DFT results

Q: What does HSE06+rVV10 on r2SCAN+rVV10 geometries give for one chromium atom on an unsupported 1T-PtSe2 monolayer with two selenium vacancies, one on each side, at the closest possible distance (remark: the same calculation in r2SCAN+rVV10 missed its lab check; a lower state that displaces an atom of the sheet isn't counted)?
A: The binding energy at the most stable site, relative to the free atom (positive = bound) is 3.54 eV and the relative energy of the deepest site (zero: adatom on pristine sheet) is -2.02 eV.

Task: estimate the transition-state theory on HSE06-D3(BJ)//r2SCAN+rVV10 result for ZrCl4 adsorbed on a full inhibitor layer of (dimethylamino)trimethylsilane (bound by SiMe3(NMe2) + H* → SiC3H9* + C2H7N; 2.8 per nm²), less one molecule per cell, on a-SiO2 (4.1 OH/nm²) (1.45 nm² periodic slab model) (remark: not checked against measurements; one patch of a glass that a learned potential made; the slab has a lower form; with estimated vibrations).
Answer: Ea(molecular desorption, 250 °C) in the Arrhenius rate law 1.00 eV, lg(k_des/s⁻¹), molecular desorption, T = 150 °C 5.4, lg(k_des/s⁻¹), molecular desorption, T = 250 °C 7.7 and lg(k_des/s⁻¹), molecular desorption, T = 350 °C 9.3

Q: What does transition-state theory with Eckart tunneling on PW6B95-D3(BJ)//ωB97X-D3(BJ) give for ZrCl4 + SiHCl3 → Zr(SiCl3)Cl3 + HCl (silylation, gas phase) (remark: not checked against measurements)?
A: The log₁₀ of the rate coefficient in cm³ molecule⁻¹ s⁻¹ at 100 °C in the high-pressure limit is -40.0, the log₁₀ of the rate coefficient in cm³ molecule⁻¹ s⁻¹ at 200 °C in the high-pressure limit is -34.6, the log₁₀ of the rate coefficient in cm³ molecule⁻¹ s⁻¹ at 300 °C in the high-pressure limit is -31.0 and the log₁₀ of the rate coefficient in cm³ molecule⁻¹ s⁻¹ at 400 °C in the high-pressure limit is -28.5.

Q: What does PBE0-D3(BJ) give for the gas-phase reaction Bi(OiPr)3 → Bi(OH)(OiPr)2 + propene?
A: The absolute value of the TS imaginary frequency is 1797 cm⁻¹, the internuclear distance of the partially broken C-H bond in the activated complex is 1.329 Å, the internuclear distance of the partially broken O-C bond in the activated complex is 2.013 Å and the d(O-H) of the forming bond in the transition state is 1.315 Å.

Q: What does LAK on r2SCAN geometries give for an O atom (bonded to 3 Ga and 1 Zn; to 2 Ga and 1 Zn without the defect; 2.46 Å from the defect) at an O vacancy holding one H (charge -1; as H on metal; the missing O was bonded to 2 Ga and 1 Zn; nearest metals Ga at 1.4 Å, Zn at 1.5 Å, Ga at 2.1 Å, Zn at 3.1 Å and Ga at 3.3 Å) in Ga-Zn-O in the amorphous phase (Ga:Zn at. ratio 2:1) (remark: such values missed their lab check; a learned potential made the glass; metals trap two of the electrons, and in HSE06 such forms are almost never as stable as charge +1)?
A: The ¹⁷O quadrupole coupling C_Q (eQV_zz/h) is 2.41 MHz.

Q: What does LAK give for a symmetric Ti3AlC(001)/a-HfO2/Ti3AlC(001) capacitor structure (interface #1) (remark: one small model of the interface; the same calculation in HSE06 failed its lab check on electron barriers)?
A: The hole Schottky barrier height at the metal/oxide interface is 3.65 eV.

Task: estimate the LAK ΔSCF on r2SCAN geometries result for an O atom (of a hydroxyl; neighbours In at 2.23 Å (which has 6 O), Zn at 2.29 Å (4 O), In at 2.34 Å (6 O); H at 0.981 Å; 0.98 Å from the defect) at interstitial H (charge -1; as a hydroxyl; nearest metals In at 2.6 Å, In at 2.7 Å, In at 2.7 Å, Zn at 2.8 Å and Ga at 2.9 Å) in amorphous mixed oxide of indium, gallium and zinc in the atomic proportions 5:1:6 (remark: a learned potential made the glass; metals trap two of the electrons, and in HSE06 such forms are almost never as stable as charge +1; includes a lasting rearrangement of the glass; without the cell's charged background, about 0.2 eV higher per unit of positive charge).
Answer: O 1s core-level shift (CLS) from the mean O binding energy in the pristine film 1.38 eV

Task: estimate the r2SCAN+rVV10//rev-vdW-DF2 result for a SiFI surface species on C54-TiSi2(131) with Si and Ti in the outermost layer (axis lengths a < b < c) (remark: the same calculation in rev-vdW-DF2 missed its lab check; some starts fell apart, so it may be short-lived).
Answer: ΔEf [HF(g)/SiH4(g)/HI(g)/H2(g) reference] -3.99 eV

Task: estimate the optB88-vdW//rev-vdW-DF2 result for the reaction NiO(Me-amd)* → NiO* + Me-amd* on Ni(111) (Me-amd: N,N'-dimethylacetamidinate) (remark: the same calculation in rev-vdW-DF2 missed its lab check).
Answer: activation barrier relative to the adsorbed reactant 0.75 eV

Q: What does transition-state theory on r2SCAN+rVV10 give for the reaction Ru(EtCp)(NC4H4) → RuC11H13N(H)* (in which the surface's O-H bond parts, with what it took from the surface in brackets; Ru(EtCp)(NC4H4) = (ethylcyclopentadienyl)(pyrrolyl)ruthenium) on amorphous MoO3 with 4.1 × 10¹⁴ OH/cm² (model of Mo native oxide) (1.46 nm² slab cell, gas phase at 10 Pa) (remark: this method missed its lab check on sticking probabilities; a higher saddle may lie on the way; no saddle was found; one patch of a glass that a learned potential made; the product can fall back, so it assumes a further step that takes 1 s)?
A: The log10 of the net turnover frequency in s⁻¹ at 150 °C, neglecting competing reactions is 4.2, the log10 of the net turnover frequency in s⁻¹ at 250 °C, neglecting competing reactions is 1.6, the log10 of the net turnover frequency in s⁻¹ at 350 °C, neglecting competing reactions is -1.1 and the log10 of the net turnover frequency in s⁻¹ at 450 °C, neglecting competing reactions is -2.9.

Q: What does r²SCAN give for an O atom (bonded to 2 In and 1 Zn; 3.20 Å from the defect) at an O vacancy (charge 0; the missing O was bonded to 2 In and 2 Zn; nearest metals Zn at 1.7 Å, In at 1.7 Å, In at 2.3 Å, Zn at 3.0 Å and Ga at 3.5 Å) in amorphous In-Ga-Zn oxide (In:Ga:Zn = 1:1:2) (remark: such values missed their lab check; a learned potential made the glass; the structure isn't a minimum in HSE06)?
A: The ¹⁷O quadrupole coupling C_Q (eQV_zz/h) is 5.61 MHz and the asymmetry parameter of the nuclear quadrupole interaction is 0.45.

Q: What does HSE06 (partly with r2SCAN force constants) + T-matrix and Boltzmann transport give for Ti_Si in β-silicon nitride (direction-averaged, at a neutral defect density of 1e20 cm^-3) (remark: the same calculation in r2SCAN missed its lab check; this method makes the pure crystal's conductivity far too high)?
A: The lattice thermal conductivity at 300 K with defect scattering from the mass difference only is 168 W m-1 K-1 and the lattice thermal conductivity at 300 K with defect scattering from force-constant changes only is 129 W m-1 K-1.

Q: What does r2SCAN+rVV10 give for HfO2:Mn (Pca2₁, 6.25% cation-site substitution, 3.12% of O sites vacant for charge balance) (unstressed, a single quasi-random Hf30Mn2O62 supercell, uniform P reversal in which polar and spacer layers trade places) (remark: not checked against measurements)?
A: The polarization switching barrier is 74.0 meV per formula unit, the end-point energy difference of the switching path (final minus initial) at fixed dopant arrangement is 38.0 meV per formula unit and the ferroelectric polarization Ps along c, half of the total reversal 2P_s is 49.0 μC cm⁻².

Q: What does rev-vdW-DF2 give for RhI3* → RhI2* + I* on Al/Rh-terminated RhAl(110)?
A: The rhodium-iodine distance in the activated complex (bond being broken) is 3.27 Å, the magnitude of the imaginary frequency at the transition state in the rigid-slab approximation is 35 cm⁻¹, the net charge on the adsorbate at the saddle point (Bader partitioning) is -1.48 e and the ZPE correction to the forward barrier is 0.00 eV.

Q: What does ωB97X-D3(BJ) give for gaseous AlF2Br⁺ (doublet, cation of: bromodifluoroaluminium)?
A: The net Hirshfeld charge on the Al atom is 0.94 e, the Hirshfeld charge on each F atom is -0.23 e, the net Hirshfeld charge on the Br atom is 0.52 e, the Hirshfeld spin population ρ_spin(Al) is 0.03, the Hirshfeld spin population per F atom is 0.01 and the Hirshfeld spin population ρ_spin(Br) is 0.96.

Q: What does scalar-relativistic LDA give for an isolated Ir⁰–Tl⁰ atom pair (head-on approach along the lowest potential curve found, at the stated c.m. energy) (remark: not checked against measurements)?
A: The turning-point distance for a collision energy of 300 eV is 1.037 Å, the turning-point distance for a collision energy of 1000 eV is 0.791 Å and the turning-point distance for a collision energy of 3000 eV is 0.596 Å.

Task: estimate the binary-encounter-Bethe (BEB) theory on Hartree-Fock orbitals with an ωB97M-V threshold result for gaseous InHEt (name: ethylhydridoindium) (remark: not checked against measurements).
Answer: total ionization cross section at an incident electron energy of 50 eV 10.2 Å², total ionization cross section at an incident electron energy of 70 eV 10.6 Å², total ionization cross section at an incident electron energy of 100 eV 10.2 Å², total ionization cross section at an incident electron energy of 200 eV 8.08 Å², total ionization cross section at an incident electron energy of 500 eV 4.83 Å² and total ionization cross section at an incident electron energy of 1000 eV 2.97 Å²

Task: estimate the r2SCAN-D4/SMD//B3LYP-D4 result for the aqueous cleavage of the W-O bond of WO2(OH)-OWO2OH (a cluster model of WO3) by H3PO4 (3 further explicit waters, etchant at 1 mol/L, a path on which the metal first binds the new group) (remark: this method missed its lab check; the change with temperature is unreliable; rough, as its top isn't a saddle; the metal has fewer neighbors than in many solids, so may react far more easily than its film; the metal may hold too few waters; ωB97M-V's barriers on metals are below measured ones; forms with a further bridge, which can be much lower, were left out).
Answer: base-10 logarithm of the per-bond Eyring rate in s⁻¹ at 80 °C and an etchant concentration of 1 mol L⁻¹ 7.7 and base-10 logarithm of the per-bond Eyring rate in s⁻¹ at 160 °C and an etchant concentration of 1 mol L⁻¹ 8.6

Q: What does scalar-relativistic MP2 give for an isolated Rh⁰–Ta⁰ atom pair (head-on approach along the lowest potential curve found, at the stated c.m. energy) (remark: not checked against measurements; less sure, as one determinant describes the pair poorly)?
A: The turning-point distance for a collision energy of 1000 eV is 0.716 Å.

Q: What does rev-vdW-DF2 give for the sublimation 1/2 Ga2(C4H11N2)2(Me)4(s) → GaC6H17N2(g) (C4H11N2 has SMILES CC(C)(C)N[NH-]) (molecular crystal, space group Pca21, 4 formula units per primitive cell, an ordered model of a disordered crystal) (remark: this method missed its lab check on differences between like compounds; this functional's sublimation energies depend on the pseudopotentials)?
A: The ΔE_sub (static, no vibrations) is 141.1 kJ/mol and the Δ_subH at 298 K (approximated by static Δ_subE − 2RT) is 136.2 kJ/mol.

Q: What does GGA-PBEsol give for orthorhombic LuAlSi [Cmcm] (after r2SCAN structural relaxation, unit cell with a < c < b)?
A: The G/A (ballistic) across (001) is 0.376 ×10¹⁵ S/m², the G/A (ballistic) across (100) is 0.532 ×10¹⁵ S/m², the G/A (ballistic) across (010) is 0.295 ×10¹⁵ S/m², the G/A (ballistic) across (110) is 0.504 ×10¹⁵ S/m², the G/A (ballistic) across (101) is 0.474 ×10¹⁵ S/m² and the G/A (ballistic) across (011) is 0.369 ×10¹⁵ S/m².

Task: estimate the LAK on r2SCAN geometries result for an O atom (bonded to 3 In; 2.87 Å from the defect) at an O vacancy holding one H (charge +1; as H on metal; the missing O was bonded to 3 In; nearest metals In at 1.8 Å, In at 2.2 Å, In at 2.3 Å, In at 3.2 Å and In at 3.6 Å) in amorphous mixed oxide of indium, gallium and zinc in the atomic proportions 10:1:1 (remark: such values missed their lab check; a learned potential made the glass).
Answer: ¹⁷O quadrupole coupling C_Q (eQV_zz/h) 3.79 MHz

Q: What does r²SCAN give for Al_Re–V_Re defect complex in tetragonal Re2Al [I4/mmm] (remark: not checked against measurements; uses lower magnetic states in which it wasn't relaxed)?
A: The pair binding energy (energy cost of separating the pair) for Re vacancy and Al on Re's site is 0.96 eV.

Task: estimate the r2SCAN + transition-state theory with a kT/h prefactor result for a regular Al-O bond near the interface of orthorhombic Hf0.5Zr0.5O2(100) on amorphous Al2O3 (1.1 Å into the amorphous Al2O3 from interface 1, total charge 0, reaction: Al-O + H2 → Al-H + H-O) (remark: one path at one site in one model; an end point may not be fully relaxed; not checked against measurements).
Answer: log10 kf (kf in s⁻¹, ZPE-corrected) at 125 °C 3.7, log10 kf (kf in s⁻¹, ZPE-corrected) at 400 °C 7.7, log10 of the ZPE-corrected reverse rate constant in s⁻¹ at 125 °C 8.3 and log10 of the ZPE-corrected reverse rate constant in s⁻¹ at 400 °C 10.4

Q: What does HSE06 on r2SCAN geometries give for an O atom (bonded to 2 In, 1 Ga and 1 Zn; 3.50 Å from the defect) at an O vacancy (charge 0; the missing O was bonded to 2 In and 1 Ga; nearest metals In at 1.5 Å, In at 2.0 Å, Ga at 2.9 Å, Ga at 3.2 Å and In at 3.2 Å) in low-density a-InGaZnO4 model with ρ = 5.53 g·cm⁻³ (remark: such values missed their lab check; a learned potential made the glass; the sign means little, as η is near 1)?
A: The ¹⁷O quadrupole coupling C_Q (eQV_zz/h) is 3.07 MHz.

Task: estimate the r2SCAN molecular dynamics result for a lattice N atom given an initial recoil energy in hexagonal aluminum nitride [P63mc] (B4 (wurtzite) structure, knock-on atom with 4 bonds to Al, 192-atom box at 0 K, impulse tilted about 3° from one bond and directed towards its other end, 3° from aiming at a first neighbour, at 71° to the c axis, Al atom at forward distance 1.9 Å and lateral offset 0.1 Å).
Answer: peak kinetic energy of the most energetic secondary recoil for a primary recoil of 35.7 eV 23.9 eV, peak kinetic energy of the most energetic secondary recoil for a primary recoil of 39.1 eV 26.6 eV and peak kinetic energy of the most energetic secondary recoil for a primary recoil of 42.8 eV 29.6 eV

Q: What does rev-vdW-DF2//r2SCAN+rVV10 give for the reaction WCl5 → WCl4* + Cl* on clean TiN (100) facet (1.16 nm² periodic slab model) (remark: not checked against measurements; its electronic state is in doubt)?
A: The ΔE_rxn (separated reactants → adsorbed products) is -5.25 eV.

Q: What does PBE0-D3(BJ)//ωB97X-D3(BJ) give for the gas-phase reaction e + SnHF2 → SnHF + F⁺ + 2e (remark: not checked against measurements)?
A: The Eth (thermochemical, 0 K) is 20.90 eV.

Q: What does LAK on r2SCAN geometries give for an O atom (bonded to 1 In and 2 Ga; 3.16 Å from the defect) at an O vacancy (charge 0; the missing O was bonded to 2 In and 2 Ga; nearest metals In at 2.0 Å, In at 2.0 Å, Ga at 2.1 Å, Ga at 2.5 Å and Ga at 3.1 Å) in In-Ga-O in the amorphous phase (In:Ga at. ratio 1:5) (remark: such values missed their lab check; a learned potential made the glass)?
A: The ¹⁷O quadrupole coupling C_Q (eQV_zz/h) is 5.46 MHz.

Task: estimate the HSE result for Cl on O's site in amorphous Ga-Zn oxide (Ga:Zn = 1:1) (at an O site originally bonded to Ga at 1.84 Å, Ga at 1.86 Å, Zn at 1.94 Å, Fermi level at the conduction band minimum, against ½Cl2 and ½O2) (remark: a learned potential made the glass; not checked against measurements; one site in one model; includes a lasting rearrangement of the glass).
Answer: E^f (q = -1) 3.01 eV

Q: What does r²SCAN give for the (211) surface of ZrC [Fm-3m] (15.4 Å slab, relaxed in the 1×1 cell, a cut that shares one atomic plane's atoms between the two sides, with C outermost on one side and Zr on the other, on the side cut with C outermost, for the Zr atom 1.74 Å below the outermost atom) (remark: may depend on the slab's thickness; a molecule has left the face, so the crystal has begun to decompose; r2SCAN probably overstates the clean faces' magnetism)?
A: The atomic displacement along the outward surface normal from the bulk-truncated position is -0.20 Å, the in-plane displacement from the bulk position is 0.04 Å, the Bader charge is 1.93 e, the shortest Zr-C interatomic distance is 2.16 Å and the local magnetic moment is 0.00 μB.

Q: What does RPBE give for the fcc rhodium (111) junction containing 7.1 silicon atoms per square nanometre at the interface (stack order bottom → top, close-packed atomic rows parallel, both electrodes aligned) (remark: the same calculation in r2SCAN missed its lab check; an idealized interface; the parted faces rebuild)?
A: The work of separation W_sep at the weakest plane is 3.19 J/m^2.